α-NbO2 [I41/a], N on O's site, on the 16f site with 3 Nb neighbours at a mean 2.08 Å | DFT (r2SCAN) (remark: this charge state isn't settled) | d<sub>min</sub>(N–Nb), q = +1 1.90 Å | N off-site displacement, q = +1 0.06 Å | d<sub>min</sub>(N–Nb), q = 0 1.95 Å | N off-site displacement, q = 0 0.22 Å | d<sub>min</sub>(N–Nb), q = -1 1.90 Å | N off-site displacement, q = -1 0.09 Å
O interstitial near the interfaces of a HfO<sub>2</sub>/SiO<sub>2</sub>/Si(001) gate stack, 0.6 Å into the Si from interface 1, the upper (001) face of Si against SiO2, bonded to 2 Si at charge 0, bonded to 2 Si at charge -2, Fermi level at the VBM of Si, against O2 molecules | HISS (remark: one site in one model; not converged with the cell's size; not checked against measurements) | formation energy of the 0 charge state -4.79 eV
Br⁻ formation from gaseous SnFBr<sub>2</sub> by electron-induced ion-pair dissociation, leaving SnFBr⁺ | ωB97M-V//ωB97X-D3(BJ) (remark: not checked against measurements) | thermochemical threshold at 0 K 8.08 eV
(0001)-oriented wurtzite AlN between shorted (111)-oriented nickel electrodes, 8 cation planes thick, fcc Ni strained to fit the film, abrupt single-domain model, at the interface that the polarization points toward | r²SCAN+rVV10 (remark: not checked against measurements) | distance between the film's outermost cation plane and the first electrode plane 2.30 Å | corrugation of the electrode plane nearest the film 0.14 Å | QTAIM charge per unit area on the closer half of the electrode -6.09 e/nm² | mean magnetic moment in the electrode's first plane 0.52 μB | mean QTAIM charge of the outermost N atoms in the film -2.37 e | maximum height of the film's N atoms above its outermost cation plane -0.63 Å
zinc-blende GaAs, Fe dopant on a Ga site (Fe<sub>Ga</sub>), charge state 0, 5 unpaired spins, defect concentration 1e20 cm⁻³ | PBEsol (partly with r²SCAN force constants) + T-matrix and Boltzmann transport (remark: the same calculation in r2SCAN missed its lab check; leaves out scattering by the defect's spin or reorientation; the change in the bonds probably reaches beyond the atoms calculated) | mean inverse phonon lifetime at 0.5 THz from the defect mass difference alone 0.00054 ns⁻¹ | mean inverse phonon lifetime at 1 THz from the defect mass difference alone 0.011 ns⁻¹ | mean inverse phonon lifetime at 1.5 THz from the defect mass difference alone 0.10 ns⁻¹ | mean inverse phonon lifetime at 2 THz from the defect mass difference alone 0.80 ns⁻¹ | mean inverse phonon lifetime at 3 THz from the defect mass difference alone 2.4 ns⁻¹ | mean inverse phonon lifetime at 4 THz from the defect mass difference alone 0.35 ns⁻¹
CaAg<sub>2</sub>Ge<sub>2</sub> [I4/mmm], (001) single crystal, transport along [100], fully diffuse surface scattering (p = 0) | r²SCAN + a Boltzmann size-effect model (remark: not checked against measurements; its bulk resistivity comes from a calculation that missed its lab check) | 295 K resistivity of a square nanowire, 5 nm × 5 nm cross-section 50.5 μΩ·cm | 295 K resistivity of a square nanowire, 10 nm × 10 nm cross-section 31.9 μΩ·cm | 295 K resistivity of a square nanowire, 20 nm × 20 nm cross-section 22.5 μΩ·cm
dissociation of adsorbed SiH<sub>3</sub>SiH into adsorbed SiH<sub>3</sub> and SiH on the Si-terminated TaSi<sub>2</sub>(10-12) surface | optB88-vdW//rev-vdW-DF2 (remark: not checked against measurements) | reaction energy with each species adsorbed separately -0.41 eV
CH<sub>2</sub>NH<sub>2</sub>* → CH<sub>2</sub>NH* + H* on Hf/N-terminated HfN(100) | rev-vdW-DF2 (remark: not checked against measurements; the program warned about an electronic state) | reaction energy with each species adsorbed separately -0.05 eV
Si<sub>0.5</sub>Ge<sub>0.5</sub>(100)-(2×1) surface, each dimer atom capped by one F, etch step (*Ge)(*GeF)(*Si)SiF + H(g) → (*Ge)(*Si)SiHF + *GeF• (H• breaking the Si-Ge dimer bond, from the Si side), initial bond lengths at one Si site: Si–F 1.59 Å, Si–Si 2.36 Å, Si–Ge 2.39 and 2.47 Å, cell area 1.22 nm² | rev-vdW-DF2//r²SCAN+rVV10 (remark: not checked against measurements; one random arrangement of the alloy) | reaction energy from the separated reactants to the product -2.05 eV
gaseous PtCl(CO)2, name: dicarbonylchloroplatinum | ωB97M-V//ωB97X-D3(BJ) | RMS radius of the vertically ionized orbital 1.8 Å
the gas-phase reaction Ru(chd)(CO)2 + SiH3NHSiH3 → RuH(N(SiH3)2)(chd)(CO)2, second reactant: a molecular model of an imide bridge; surface modeled: silicon nitride; chd: 1,3-cyclohexadiene | ωB97X-D3(BJ) (remark: the new group bends back onto the metal, which a surface may not allow; a species has a lower, rearranged form) | Ru Hirshfeld charge (product) 0.30 e
(0001) face of ruthenium with 25% of its hcp hollows filled by oxygen in a 2×2 superstructure, C atom (bonded to 3 H and B; C-B 1.61 Å; one of 2 alike) of intact adsorbed BMe3, areal coverage of 0.99 per square nanometer | RPBE ΔSCF on r²SCAN+rVV10 geometries (remark: its lab check passed, but had no case like this) | C 1s XPS peak position on a Fermi-referenced binding-energy scale calibrated with one measured line 282.59 eV
the reaction Rh(PF3)3* → Rh(PF3)2* + PF3* on Al/Rh-terminated RhAl(110) | optB88-vdW//rev-vdW-DF2 (remark: the same calculation in rev-vdW-DF2 missed its lab check) | forward barrier E<sub>a</sub>,fwd, referenced to the adsorbed reactant 0.57 eV
non-crystalline SiO<sub>2</sub>, reaction Si-O + H2O → Si-OH + H-O of one molecule with one Si-O bond, attack on Si bonded to 4 O, cleaving one typical 1.63 Å bond to O that bridges 2 Si at 126° | r²SCAN+rVV10 (remark: barely checked against measurements; a learned potential made the glass; probably about 0.2 eV too low, to judge by coupled cluster on molecules) | energy of the transition state with respect to the separated reactants (free molecule and glass) 1.32 eV | activation energy E<sub>a</sub> from the lowest-energy pre-reaction state at the bond 1.83 eV
a-InGaZnO<sub>4</sub> cooled at a rate of 270 × 10¹² K/s, hydroxyl's H at interstitial H (charge -1; with two electrons trapped on metals) | HSE06 on r²SCAN geometries (remark: such values missed their lab check, which had only other elements; a learned potential made the glass; some sites may ionize in a larger cell; some sites aren't minima in HSE06; most sites include a lasting rearrangement of the glass; most sites are probably less stable than at charge +1) | mean abs(C_Q) for ²H over the 5 sites whose O is coordinated to 2 In + 1 Zn 0.235 MHz | mean abs(C_Q) for ²H over the 3 sites whose O is coordinated to 1 In + 1 Ga 0.286 MHz | size of the quadrupole coupling C_Q of ²H (mean over the 4 sites where its O is bonded to 1 In, 1 Ga and 1 Zn) 0.257 MHz | mean abs(C_Q) for ²H over the 4 sites whose O is coordinated to 1 In + 2 Zn 0.266 MHz
β-Si<sub>3</sub>N<sub>4</sub>(0001) with NH<sub>2</sub> and NH coverages of 6.0 and 6.0 nm⁻², band of the antisymmetric N-H stretch of weakly hydrogen-bonded NH2 bonded to Hf and Si (one mode per cell) at the reacting site after the step N-HfCl3* + NH3 → N-HfCl2(NH2)* + HCl (earlier: HfCl4 binds at N-H and loses Cl as HCl), simulation cell of 1.5 nm² | r²SCAN+rVV10 (remark: such values missed their lab check in r2SCAN+rVV10; the product may have lower forms; rough for a hydrogen-bonded group) | anharmonic wavenumber ν̃_anh (Morse approximation) 3424 cm-1